Calculated properties

With r2SCAN + SOC + Boltzmann transport with a constant mean free path, we obtain for Ag2 Sc1 (space group I4/mmm) (r2SCAN structure) (remark: not checked against measurements) an orbital contribution to the transverse MR ratio (3-axis avg., B·λ = 100 T·nm) of 0.42 %, an orbital contribution to the transverse MR ratio (3-axis avg., B·λ = 1000 T·nm) of 18 %, a longitudinal orbital MR ratio [ρ(B) − ρ(0)]/ρ(0) at Bℓ = 100 T nm, three-axis mean of 0.23 % and a longitudinal orbital MR ratio [ρ(B) − ρ(0)]/ρ(0) at Bℓ = 1000 T nm, three-axis mean of 10 %.
Calculations on a B-on-N substitution (BN) in Al7 N8 Sc1 (space group Cm) (an ordered alloy, on the 2a site with 4 Al neighbours at a mean 1.94 Å) with r2SCAN with HSE06 band edges (remark: the host's gap may be too narrow) yield an ε(+1/0) − Ev of 2.08 eV, an Ec − ε(+1/0) of 3.27 eV, an ε(0/-1) − Ev of 2.78 eV, an Ec − ε(0/-1) of 2.57 eV, an ε(-1/-2) − Ev of 3.51 eV and an Ec − ε(-1/-2) of 1.84 eV.
With CCSD(T)//ωB97X-D3(BJ), we obtain for the gas-phase dissociative ionization e⁻ + BCl2(NMe2) → BCl(NMe2) + Cl⁺ + 2 e⁻ (remark: not checked against measurements) a thermochemical onset at 0 K of 18.02 eV.
With LAK on r2SCAN geometries, we obtain for an O atom (bonded to 2 In and 2 Zn at 2.02 to 2.22 Å) in amorphous In-Ga-Zn oxide (In:Ga:Zn = 2:1:3) (defect-free, quenched sample 1) (remark: such values missed their lab check; a learned potential made the glass) a ¹⁷O quadrupole coupling constant (C_Q) of 2.87 MHz.
With r2SCAN, we obtain for a Ga atom (bonded to 4 O at 1.80 to 1.98 Å) in amorphous Ga-Zn oxide (Ga:Zn = 5:1) (defect-free, quenched sample 2) (remark: such values missed their lab check; a learned potential made the glass; the sign means little, as η is near 1) a ⁷¹Ga QCC (C_Q) of 24.4 MHz and an electric field gradient asymmetry parameter of 0.96.
With transition-state theory on rev-vdW-DF2//r2SCAN+rVV10, we obtain for the reaction Ru(tmm)(CO)3 → Ru(tmm)(CO)2* + CO (Ru(tmm)(CO)3 = tricarbonyl(trimethylenemethane)ruthenium) at a full inhibitor layer of acetic acid (bound by AcOH + OH* → C2H3O2* + H2O; 4.1 per nm²) on amorphous MoO3 surface bearing 4.1 OH groups per square nanometer, a model of the native oxide on Mo metal (1.46 nm² cell, gas at 10 Pa) (remark: not checked against measurements; from a constrained structure, not a true saddle; one patch of a glass that a learned potential made; the reference layer relaxed to a lower form; with estimated vibrations) a log10 of the probability of reaction per gas-surface collision at 250 °C of -16.8.
With ωB97M-V//ωB97X-D3(BJ), we obtain for the gas-phase ligand exchange NiCp2 + Al(CH3)3 → Ni(CH3)Cp + Al(CH3)2Cp an Eckart tunneling correction factor for the highest transition state at 100 °C of 1, an Eckart tunneling correction factor for the highest transition state at 200 °C of 1, an Eckart tunneling correction factor for the highest transition state at 300 °C of 1 and an Eckart tunneling correction factor for the highest transition state at 400 °C of 1.
Calculations on Cl at an interstitial site (Cl(i)) in 3C-silicon carbide (space group F-43m) (charge +1) with r2SCAN + T-matrix (remark: not checked against measurements; the defect's scattering is probably a little low; a weak resonance can come from the cell's size) yield a resonant frequency of phonon–defect scattering of 4.6 THz.
Calculations on an unsupported (100) nanosheet comprising 6 cationic layers of m-HfO2 (P21/c) (at +1.5% biaxial strain, bare) with HSE06 on r2SCAN+rVV10 geometries (remark: not checked against measurements; the k-mesh can miss a band edge) yield a bulk-referenced electron affinity (average of the two surfaces) of 3.12 eV.
With rev-vdW-DF2 on r2SCAN+rVV10 geometries, we obtain for the reaction Si-O + H2O → Si-OH + H-O of one molecule with one Si-O bond in non-crystalline Na2Si2O5 (at one 1.67 Å bond picked for a low product, with the attacked Si bonded to 4 O, and the leaving O to 2 Si and 1 Na at angles of 92° and 150° to the bond) (remark: the same calculation in r2SCAN+rVV10 missed its lab check on reaction energies; a learned potential made the glass; other bonds change too; the search is unsure in glasses with a metal) a reaction energy relative to the gas-phase molecule and the pristine glass (negative = exothermic) of -1.21 eV.
Calculations on Si-N scission by H3PO4 (aqueous, H-rich nitride or polysilazane cluster model SiH2(NH2)-NHSiH3) (3 further explicit waters, etchant at 1 mol/L, an alternative to the lowest path found, associative path) with ωB97M-V/C-PCM//B3LYP-D4 (remark: this method missed its lab check; ωB97M-V's Si-N barriers are far below those from measured etch rates) yield a ΔG‡ at 25 °C (maximum rise in G from the reactants or any prior minimum) of 45.1 kJ/mol.
With rev-vdW-DF2, we obtain for SiF2I2* -> SiF2I* + I* on IrSi(011) with Si termination, in the b < a < c setting (remark: this method missed its lab check) a forward barrier Ea,fwd, referenced to the adsorbed reactant of 0.12 eV and an ETS relative to the gas-phase reactant of -0.50 eV.
With PBEsol, we obtain for polar orthorhombic (Pca21) HfO2 with La on 6.25% of the cation sites, Ce on 3.12% of the cation sites and compensating vacancies on 1.56% of the O sites (stress-free, one quasi-random Hf29La2CeO63 cell) (remark: not checked against measurements) a direction-averaged optical permittivity of 5.20.
Calculations on aqueous-phase splitting of the Ga(OH)2(H2O)-OZn(OH)(H2O)2 cluster at its Ga-O linkage by H3PO4 (model for IGZO, ITO and other In, Ga, Zn or Sn oxides) (3 further explicit waters, etchant at 1 mol/L, a path on which the metal first binds the new group) with ωB97M-V/C-PCM//B3LYP-D4 (remark: this method missed its lab check; the metal has fewer neighbors than in many solids, so may react far more easily than its film; the metal may hold too few waters; ωB97M-V's barriers on metals are below measured ones; forms with a further bridge, which can be much lower, were left out) yield a ΔG‡ at 25 °C (maximum rise in G from the reactants or any prior minimum) of 38.3 kJ/mol and a lg(k/s⁻¹) per bond from Eyring theory at 25 °C and c(etchant) = 1 mol/L of 6.1.
With r2SCAN, we obtain for a Ga atom (bonded to 5 O; 3.24 Å from the defect) at interstitial H (charge -1; as H on metal; nearest metals Ga at 1.6 Å, Ga at 1.7 Å, Ga at 2.5 Å, Ga at 2.6 Å and Ga at 3.2 Å) in amorphous Ga2O3 (a-Ga2O3) (remark: not checked against measurements; a learned potential made the glass; usually not the lowest form at this charge; without the cell's charged background, about 0.2 eV higher per unit of positive charge; with the core hole its sign may differ) a ΔEB(Ga 1s, initial state) with respect to the pristine-film Ga average of -0.17 eV and an initial-state Ga 1s core-level binding energy shift relative to the same atom in the defect-free structure of -0.09 eV.
Calculations on the reaction O-H* + Ru(tmm)(CO)3 → O-Ru(CO)3(tmm·H)* (Ru(tmm)(CO)3 = tricarbonyl(trimethylenemethane)ruthenium) at a full inhibitor layer of 3-hexyne (bound by hexyne + H* → C6H11*; 2.8 per nm²) on Cu2O(100) with 5.6 bridging OH per nm² (a model of copper's native oxide) (1.43 nm² cell, gas at 10 Pa) with transition-state theory on r2SCAN+rVV10 (remark: not checked against measurements; the product can fall back, so it assumes a further step that takes 1 s; with estimated vibrations) yield a log10 of the site-normalised net rate (s⁻¹) at 150 °C, parallel reactions not considered of -28.8, a log10 of the site-normalised net rate (s⁻¹) at 250 °C, parallel reactions not considered of -26.0 and a log10 of the site-normalised net rate (s⁻¹) at 350 °C, parallel reactions not considered of -24.0.